r²SCAN+rVV10 run on Ge(001)-(2×1) with all other surface sites capped by H, reaction GeCl4(g) → GeCl3* + Cl* (dissociative adsorption) at the two atoms of one dimer (bare Ge and bare Ge), 2.56 nm² cell finished: zero-point correction to the activation barrier (from the adsorbed state) = -0.01 eV, zero-point correction to the transition-state energy (relative to the separated reactants) = 0.00 eV, zero-point correction to the adsorption energy before reaction = 0.01 eV, zero-point correction to the reaction energy (from the separated reactants to the product) = 0.02 eV